HSE06 (partly with r2SCAN force constants) + T-matrix and Boltzmann transport run on 3C-silicon carbide, point defect Sc(Si), charge -1, no free-carrier scattering, 1e20 defects/cm³ (remark: the same calculation in r2SCAN missed its lab check on dopants that give free carriers; the defect's scattering is probably a little low; from a small supercell, whose images affect the defect strongly) finished: mean phonon-defect scattering rate from the force-constant change alone (2 THz) = 0.21 ns⁻¹, mean phonon-defect scattering rate from the force-constant change alone (3 THz) = 1.1 ns⁻¹, mean phonon-defect scattering rate from the force-constant change alone (4 THz) = 4.6 ns⁻¹, mean phonon-defect scattering rate from the force-constant change alone (6 THz) = 76 ns⁻¹, mean phonon-defect scattering rate from the force-constant change alone (8 THz) = 150 ns⁻¹, mean phonon-defect scattering rate from the force-constant change alone (12 THz) = 37 ns⁻¹
HSE06 (partly with r2SCAN force constants) + T-matrix and Boltzmann transport run on m-zirconia, point defect Zn(Zr), charge -2, no free-carrier scattering, 1e20 defects/cm³ (remark: the same calculation in r2SCAN missed its lab check on dopants that give free carriers; the defect's scattering is probably a little low; the host's anharmonic force constants fit less well than usual) finished: mean phonon-defect scattering rate from the force-constant change alone (1.5 THz) = 6.3 ns⁻¹, mean phonon-defect scattering rate from the force-constant change alone (2 THz) = 36 ns⁻¹, mean phonon-defect scattering rate from the force-constant change alone (3 THz) = 160 ns⁻¹, mean phonon-defect scattering rate from the force-constant change alone (4 THz) = 130 ns⁻¹, mean phonon-defect scattering rate from the force-constant change alone (6 THz) = 120 ns⁻¹, mean phonon-defect scattering rate from the force-constant change alone (8 THz) = 140 ns⁻¹
HSE06 (partly with r2SCAN force constants) + T-matrix and Boltzmann transport run on wurtzite zinc(II) oxide, boron-on-zinc substitution, 1×10²⁰ cm⁻³ of defects in the +1 charge state, neglecting phonon-carrier scattering (remark: the same calculation in r2SCAN missed its lab check on dopants that give free carriers; the defect's scattering is probably a little low; the longest shear waves are probably too slow) finished: mean phonon-defect scattering rate from the force-constant change alone (0.5 THz) = 0.034 ns⁻¹, mean phonon-defect scattering rate from the force-constant change alone (1 THz) = 0.38 ns⁻¹
r2SCAN + T-matrix and Boltzmann transport run on β-Ga2O3 (space group C2/m), Zn on Ga's site, tetrahedral Ga site, charge -1, no free-carrier scattering, 1e20 defects/cm³ (remark: this method missed its lab check on dopants that give free carriers; the defect's scattering is probably a little low) finished: mean phonon-defect scattering rate from the force-constant change alone (1.5 THz) = 0.39 ns⁻¹, mean phonon-defect scattering rate from the force-constant change alone (2 THz) = 1.6 ns⁻¹, mean phonon-defect scattering rate from the force-constant change alone (3 THz) = 11 ns⁻¹, mean phonon-defect scattering rate from the force-constant change alone (4 THz) = 29 ns⁻¹, mean phonon-defect scattering rate from the force-constant change alone (6 THz) = 50 ns⁻¹
PBEsol (partly with r2SCAN force constants) + T-matrix and Boltzmann transport run on ZnInGaO4 (space group R3m), Nb on Ga's site, ordered model, charge +2, no free-carrier scattering, 1e20 defects/cm³ (remark: the same calculation in r2SCAN missed its lab check on dopants that give free carriers; the defect's scattering is probably a little low; the real, disordered material conducts heat much less well) finished: mean phonon-defect scattering rate from the force-constant change alone (0.5 THz) = 0.013 ns⁻¹, mean phonon-defect scattering rate from the force-constant change alone (1 THz) = 0.18 ns⁻¹, mean phonon-defect scattering rate from the force-constant change alone (1.5 THz) = 0.87 ns⁻¹, mean phonon-defect scattering rate from the force-constant change alone (2 THz) = 3.3 ns⁻¹, mean phonon-defect scattering rate from the force-constant change alone (3 THz) = 37 ns⁻¹, mean phonon-defect scattering rate from the force-constant change alone (4 THz) = 61 ns⁻¹
r2SCAN + T-matrix and Boltzmann transport run on diamond (carbon), point defect Co(i), charge -1, no free-carrier scattering, 1e20 defects/cm³ (remark: this method missed its lab check on dopants that give free carriers) finished: mean phonon-defect scattering rate from the force-constant change alone (4 THz) = 3.2 ns⁻¹, mean phonon-defect scattering rate from the force-constant change alone (6 THz) = 25 ns⁻¹, mean phonon-defect scattering rate from the force-constant change alone (8 THz) = 150 ns⁻¹, mean phonon-defect scattering rate from the force-constant change alone (12 THz) = 280 ns⁻¹, mean phonon-defect scattering rate from the force-constant change alone (16 THz) = 240 ns⁻¹, mean phonon-defect scattering rate from the force-constant change alone (24 THz) = 180 ns⁻¹
PBEsol (partly with r2SCAN force constants) + T-matrix and Boltzmann transport run on alpha-alumina (space group R-3c, rhombohedral), point defect N(i), charge -3, no free-carrier scattering, 1e20 defects/cm³ (remark: the same calculation in r2SCAN missed its lab check on dopants that give free carriers; the defect's scattering is probably a little low) finished: mean phonon-defect scattering rate from the force-constant change alone (2 THz) = 0.88 ns⁻¹, mean phonon-defect scattering rate from the force-constant change alone (3 THz) = 5.5 ns⁻¹, mean phonon-defect scattering rate from the force-constant change alone (4 THz) = 32 ns⁻¹, mean phonon-defect scattering rate from the force-constant change alone (6 THz) = 260 ns⁻¹, mean phonon-defect scattering rate from the force-constant change alone (8 THz) = 230 ns⁻¹, mean phonon-defect scattering rate from the force-constant change alone (12 THz) = 260 ns⁻¹
HSE06 (partly with r2SCAN force constants) + T-matrix and Boltzmann transport run on diamond-cubic germanium, point defect Pt(Ge), neutral, 1e20 defects/cm³ (remark: the same calculation in r2SCAN missed its lab check; rough, as its electronic state depends on the k-points; rough, as an atom is too loosely held to be harmonic; the force constants are rough) finished: mean phonon-defect scattering rate from the force-constant change alone (0.5 THz) = 94 ns⁻¹, mean phonon-defect scattering rate from the force-constant change alone (1 THz) = 28 ns⁻¹, mean phonon-defect scattering rate from the force-constant change alone (1.5 THz) = 23 ns⁻¹, mean phonon-defect scattering rate from the force-constant change alone (2 THz) = 43 ns⁻¹, mean phonon-defect scattering rate from the force-constant change alone (3 THz) = 73 ns⁻¹, mean phonon-defect scattering rate from the force-constant change alone (4 THz) = 19 ns⁻¹
PBEsol (partly with r2SCAN force constants) + T-matrix and Boltzmann transport run on zinc blende boron arsenide, point defect Sb(B), charge +1, 1 unpaired electron, no free-carrier scattering, 1e20 defects/cm³ (remark: the same calculation in r2SCAN missed its lab check on dopants that give free carriers; leaves out scattering by the defect's spin or reorientation; from a small supercell, whose images affect the defect strongly) finished: mean phonon-defect scattering rate from the force-constant change alone (1.5 THz) = 2.9 ns⁻¹, mean phonon-defect scattering rate from the force-constant change alone (2 THz) = 34 ns⁻¹, mean phonon-defect scattering rate from the force-constant change alone (3 THz) = 54 ns⁻¹, mean phonon-defect scattering rate from the force-constant change alone (4 THz) = 69 ns⁻¹, mean phonon-defect scattering rate from the force-constant change alone (6 THz) = 57 ns⁻¹, mean phonon-defect scattering rate from the force-constant change alone (8 THz) = 45 ns⁻¹
PBEsol (partly with r2SCAN force constants) + T-matrix and Boltzmann transport run on zinc-blende InP (space group F-43m), Mn on In's site, charge -1, 5 unpaired electrons, no free-carrier scattering, 1e20 defects/cm³ (remark: the same calculation in r2SCAN missed its lab check on dopants that give free carriers; the defect's scattering is probably a little low; leaves out scattering by the defect's spin or reorientation; the change in the bonds probably reaches beyond the atoms calculated) finished: mean phonon-defect scattering rate from the force-constant change alone (0.5 THz) = 0.024 ns⁻¹, mean phonon-defect scattering rate from the force-constant change alone (1 THz) = 0.64 ns⁻¹, mean phonon-defect scattering rate from the force-constant change alone (1.5 THz) = 6.3 ns⁻¹, mean phonon-defect scattering rate from the force-constant change alone (2 THz) = 28 ns⁻¹, mean phonon-defect scattering rate from the force-constant change alone (3 THz) = 3.5 ns⁻¹
r2SCAN + T-matrix and Boltzmann transport run on 2H-aluminum nitride, point defect Au(Al), charge -2, no free-carrier scattering, 1e20 defects/cm³ (remark: this method missed its lab check on dopants that give free carriers; the defect's scattering is probably a little low; rough, as an atom is too loosely held to be harmonic) finished: mean phonon-defect scattering rate from the force-constant change alone (2 THz) = 15 ns⁻¹, mean phonon-defect scattering rate from the force-constant change alone (3 THz) = 7.4 ns⁻¹, mean phonon-defect scattering rate from the force-constant change alone (4 THz) = 19 ns⁻¹, mean phonon-defect scattering rate from the force-constant change alone (6 THz) = 84 ns⁻¹, mean phonon-defect scattering rate from the force-constant change alone (8 THz) = 150 ns⁻¹, mean phonon-defect scattering rate from the force-constant change alone (12 THz) = 150 ns⁻¹
r2SCAN + T-matrix and Boltzmann transport run on diamond cubic silicon, point defect Er(Si), charge -1, Er relaxed off the site, no free-carrier scattering, 1e20 defects/cm³ (remark: this method missed its lab check on dopants that give free carriers; rough, as an atom is too loosely held to be harmonic) finished: mean phonon-defect scattering rate from the force-constant change alone (1 THz) = 1.2 ns⁻¹, mean phonon-defect scattering rate from the force-constant change alone (1.5 THz) = 20 ns⁻¹, mean phonon-defect scattering rate from the force-constant change alone (2 THz) = 330 ns⁻¹, mean phonon-defect scattering rate from the force-constant change alone (3 THz) = 100 ns⁻¹, mean phonon-defect scattering rate from the force-constant change alone (4 THz) = 200 ns⁻¹, mean phonon-defect scattering rate from the force-constant change alone (6 THz) = 150 ns⁻¹
PBEsol (partly with r2SCAN force constants) + T-matrix and Boltzmann transport run on zinc blende GeSi, point defect Zr(Si), ordered model, neutral, Zr relaxed off the site, 1e20 defects/cm³ (remark: the same calculation in r2SCAN missed its lab check; from a small supercell, whose images affect the defect strongly; the real, disordered material conducts heat much less well) finished: mean phonon-defect scattering rate from the force-constant change alone (0.5 THz) = 0.068 ns⁻¹, mean phonon-defect scattering rate from the force-constant change alone (1 THz) = 1.3 ns⁻¹, mean phonon-defect scattering rate from the force-constant change alone (1.5 THz) = 9.9 ns⁻¹, mean phonon-defect scattering rate from the force-constant change alone (2 THz) = 100 ns⁻¹, mean phonon-defect scattering rate from the force-constant change alone (3 THz) = 100 ns⁻¹, mean phonon-defect scattering rate from the force-constant change alone (4 THz) = 94 ns⁻¹
HSE06 (partly with r2SCAN force constants) + T-matrix and Boltzmann transport run on cubic boron nitride, point defect F(i), charge -1, no free-carrier scattering, 1e20 defects/cm³ (remark: the same calculation in r2SCAN missed its lab check on dopants that give free carriers; the defect's scattering is probably a little low) finished: mean phonon-defect scattering rate from the force-constant change alone (3 THz) = 0.45 ns⁻¹, mean phonon-defect scattering rate from the force-constant change alone (4 THz) = 1.5 ns⁻¹, mean phonon-defect scattering rate from the force-constant change alone (6 THz) = 8.5 ns⁻¹, mean phonon-defect scattering rate from the force-constant change alone (8 THz) = 31 ns⁻¹, mean phonon-defect scattering rate from the force-constant change alone (12 THz) = 300 ns⁻¹, mean phonon-defect scattering rate from the force-constant change alone (16 THz) = 190 ns⁻¹